Al2O3 on As-terminated In0.5Ga0.5As(001), Ga atom (bonded to 4 As at 2.47 to 2.59 Å; 2.6 Å into the In0.5Ga0.5As from the interface) in a stack by r2SCAN ΔSCF on HSE06 geometries (remark: atoms' shifts narrowly missed their lab check; one small model of the interface; the alloy is an ordered stand-in) → core-level shift (CLS) of Ga 2p from its mean binding energy at interior sites of the In0.5Ga0.5As 0.04 eV
(001)-oriented Si with an otherwise Cl-saturated 2×1 surface reconstruction, reaction CH3* + H* → CH4(g) (recombinative desorption) at the two atoms of one dimer (Si-CH3 and Si-H), 2.36 nm² supercell by r2SCAN+rVV10 (remark: its k-points omit Γ, so the gap may be too wide; the reference surface relaxed to a lower form) → vacuum-referenced LUMO level of the slab after the step and desorption of any gaseous product -4.90 eV
dissociation of adsorbed CCOH into adsorbed CCO and H on Cu(111) by RPBE//rev-vdW-DF2 → forward barrier Ea,fwd, referenced to the adsorbed reactant 0.67 eV
neutral Fe atom interacting with a neutral La atom in vacuum, lowest electronic state found, head-on collision, vs. center-of-mass energy by scalar-relativistic MP2 (remark: not checked against measurements; less sure, as one determinant describes the pair poorly; far from CCSD(T), as second order isn't enough) → r_min at 1 eV 1.517 Å, r_min at 3 eV 1.490 Å, r_min at 10 eV 1.406 Å
monoclinic HfO2, complex formed by an O monovacancy and F substituting for O, lowest-energy configuration for each charge state by DD-r2SCAN (remark: not checked against measurements) → relaxation volume at charge -1, Fermi level at the top of the valence band 1.7 Å3, relaxation volume ΔV_rel of the -1 charge state, Fermi energy at the conduction band edge 0.5 Å3, biaxial strain coefficient of the formation energy ((001) plane, tensile strain positive) in charge state -1, Fermi energy at the valence-band maximum -84 meV/%, formation energy change per unit tensile strain under [100] uniaxial stress, q = -1, EF at the valence band maximum -57 meV/%
gas-phase dissociation CoCp(CNMe)⁺ → CoCp⁺ + CNMe, CNMe: methyl isocyanide by ωB97M-V//ωB97X-D3(BJ) (remark: not checked against measurements) → energy of dissociation at 0 K 2.54 eV
gas-phase reaction AlH2(dmap) → AlH(CH3N(CH3)CH2CH(CH2)O) + H2, dmap: 1-dimethylamino-2-propoxide by transition-state theory on r2SCAN-D4//PBE0-D3(BJ) with Lindemann falloff (remark: the same calculation in ωB97M-V missed its lab check on main-group rates) → log10(k/s⁻¹) at 300 °C and 100 Pa N2 -9.4
neutral In atom interacting with a neutral Lu atom in vacuum, lowest-energy spin-unrestricted solution found by scalar-relativistic r2SCAN → net number of unpaired spins at a separation of 2.6 Å 2
clean C54-TiSi2(001), reaction HfCl4 → HfCl3* + Cl* at a full inhibitor layer of aniline (bound by aniline → C6H6N* + H*; 4.5 per nm²), 1.57 nm² supercell by rev-vdW-DF2//r2SCAN+rVV10 (remark: not checked against measurements; from a constrained structure, not a true saddle; the inhibitors move aside, over an unknown barrier; the slab has a lower form; the top may be a constrained point on the way into the layer) → ETS relative to the separated reactants 2.34 eV, transition-state destabilization by the inhibitor (positive if raised), inhibited minus uninhibited surface at their respective best sites 5.56 eV
gas-phase reaction BH2F → BF + H2 by transition-state theory on r2SCAN-D4//PBE0-D3(BJ) with Lindemann falloff (remark: the same calculation in ωB97M-V missed its lab check on main-group rates) → log10(k/s⁻¹) at 300 °C and 100 Pa N2 -23.5
bare non-crystalline InGaZnO4, B atom (bonded to 3 Cl, and to O of the surface) of intact adsorbed BCl3, areal coverage of 0.86 per square nanometer by r2SCAN on r2SCAN+rVV10 geometries (remark: one small patch, and a learned potential made the glass; partly dissociated, with a bond stretched by over 18%; at best metastable, as a reacted form is lower) → B Bader charge (ground state) 2.12 e, Bader charge on B in the core-hole state, including the charge of the hole 1.04 e, number of electrons gained by the adsorbate on core-hole formation from Bader analysis, which overestimates the charge transfer 0.48
the gas-phase reaction B(iBu)Cl2 → BHCl2 + Me2C=CH2 by CCSD(T)//PBE0-D3(BJ) (remark: not checked against measurements) → ΔrH(298 K) 122.2 kJ/mol
HfCp(NMe2)3 adsorbed on Ge(100)-(2×1), with one H on each dimer atom, adsorbed as the whole molecule, 0.78 per square nanometre by r2SCAN+rVV10 (remark: not checked against measurements) → adsorption energy, defined as E(adsorbate/surface) − E(surface) − E(free adsorbate) -0.70 eV
CH2CCHCCH adsorbed on Mo(110) by RPBE//rev-vdW-DF2 (remark: the same calculation in rev-vdW-DF2 missed its lab check) → energy of adsorption (negative = exothermic) -4.46 eV, formation energy w.r.t. CH4(g) + H2(g) 5.19 eV
O-site N in amorphous In-Zn mixed oxide ([In]:[Zn] = 5:1), O site originally coordinated by Zn (1.93 Å) and two In (2.10 and 2.14 Å) by DD-PBE0 (remark: a learned potential made the glass; not checked against measurements, and a related check on crystals missed; a single hole may be bound too weakly; one site in one model) → effective electron–electron correlation energy U -0.21 eV
gas-phase dissociative ionization e⁻ + Si(NMe2) → Si⁺ + NMe2 + 2 e⁻ by PBE0-D3(BJ)//ωB97X-D3(BJ) (remark: not checked against measurements) → thermochemical reaction threshold ΔE(0 K) 12.06 eV